Simulation summary

We ran r2SCAN meta-GGA on ZrNb5C6 (C2/m, monoclinic) and found that its elastic constant (C11) is 563 GPa, its elastic constant (C12) is 152 GPa, its elastic constant (C13) is 177 GPa, its elastic constant (C22) is 563 GPa, its elastic constant (C23) is 177 GPa and its elastic constant (C33) is 539 GPa. We ran r2SCAN meta-GGA on Au5Zn2Ga2 (C2/m) and found that its elastic constant (C11) is 173 GPa, its elastic constant (C12) is 72.1 GPa, its elastic constant (C13) is 101 GPa, its elastic constant (C22) is 87.0 GPa, its elastic constant (C23) is 91.4 GPa and its elastic constant (C33) is 158 GPa. When CuTaO3 (C2/m) is calculated with r2SCAN meta-GGA, the elastic constant (C44) is 20.5 GPa, the elastic constant (C55) is 49.9 GPa, the elastic constant (C66) is 26.2 GPa, the elastic constant (C15) is -33.1 GPa, the elastic constant (C25) is -19.9 GPa and the elastic constant (C35) is -73.0 GPa. We ran r2SCAN meta-GGA on Ti3NiIr2Ga2Al (Amm2, orthorhombic) and found that its elastic constant (C11) is 279 GPa, its elastic constant (C12) is 117 GPa, its elastic constant (C13) is 125 GPa, its elastic constant (C22) is 326 GPa, its elastic constant (C23) is 138 GPa and its elastic constant (C33) is 323 GPa. When LaAl(BO3)2 (R-3) is calculated with r2SCAN meta-GGA, the elastic constant (C11) is 346 GPa, the elastic constant (C12) is 126 GPa, the elastic constant (C13) is 108 GPa, the elastic constant (C33) is 179 GPa, the elastic constant (C44) is 46.5 GPa and the elastic constant (C14) is 21.7 GPa. We ran r2SCAN meta-GGA on Mg6Ga2N (Fm-3m, cubic) and found that its elastic constant (C11) is 79.1 GPa, its elastic constant (C12) is 50.4 GPa and its elastic constant (C44) is 48.3 GPa. When TiIrPtGa (I-4m2) is calculated with r2SCAN meta-GGA, the elastic constant (C11) is 317 GPa, the elastic constant (C12) is 222 GPa, the elastic constant (C13) is 162 GPa, the elastic constant (C33) is 389 GPa, the elastic constant (C44) is 86.4 GPa and the elastic constant (C66) is 190 GPa. We ran r2SCAN meta-GGA on Y2NbMnSi2 (P-4m2, tetragonal) and found that its elastic constant (C11) is 148 GPa, its elastic constant (C12) is 77.9 GPa, its elastic constant (C13) is 60.6 GPa, its elastic constant (C33) is 156 GPa, its elastic constant (C44) is 59.3 GPa and its elastic constant (C66) is 91.6 GPa. We ran r2SCAN meta-GGA on Ge2B2O5 (P1, triclinic) and found that its elastic constant (C11) is 100 GPa, its elastic constant (C12) is 30.4 GPa, its elastic constant (C13) is 29.0 GPa, its elastic constant (C22) is 75.7 GPa, its elastic constant (C23) is 17.8 GPa and its elastic constant (C33) is 131 GPa. We ran r2SCAN meta-GGA on Sr2Mg3Ga2 (C2/m) and found that its elastic constant (C46) is -4.5 GPa. When KNdPdO3 (C2/m) is calculated with r2SCAN meta-GGA, the elastic constant (C11) is 219 GPa, the elastic constant (C12) is 66.0 GPa, the elastic constant (C13) is 39.0 GPa, the elastic constant (C22) is 267 GPa, the elastic constant (C23) is 35.1 GPa and the elastic constant (C33) is 85.4 GPa. When TiMoAl6 (P4/mmm) is calculated with r2SCAN meta-GGA, the elastic constant (C11) is 239 GPa, the elastic constant (C12) is 113 GPa, the elastic constant (C13) is 54.8 GPa, the elastic constant (C33) is 281 GPa, the elastic constant (C44) is 111 GPa and the elastic constant (C66) is 149 GPa. We ran r²SCAN+rVV10 on Sr2SiSe2S2 (P21/m, monoclinic) and found that its elastic constant (C44) is 22.7 GPa, its elastic constant (C55) is 29.3 GPa, its elastic constant (C66) is 15.5 GPa, its elastic constant (C15) is -15.6 GPa, its elastic constant (C25) is 1.2 GPa and its elastic constant (C35) is 7.3 GPa. We ran r2SCAN meta-GGA on LaCu3S3 (R-3, rhombohedral) and found that its elastic constant (C15) is -9.3 GPa. When Sr2Ru2Rh3B4 (Fmmm, orthorhombic) is calculated with r2SCAN meta-GGA, the elastic constant (C11) is 303 GPa, the elastic constant (C12) is 89.0 GPa, the elastic constant (C13) is 78.6 GPa, the elastic constant (C22) is 221 GPa, the elastic constant (C23) is 98.3 GPa and the elastic constant (C33) is 330 GPa. We ran r²SCAN+U on CoFeO(BO3) warwickite (Pnma) and found that its elastic constant (C11) is 296 GPa, its elastic constant (C12) is 108 GPa, its elastic constant (C13) is 127 GPa, its elastic constant (C22) is 233 GPa, its elastic constant (C23) is 107 GPa and its elastic constant (C33) is 303 GPa.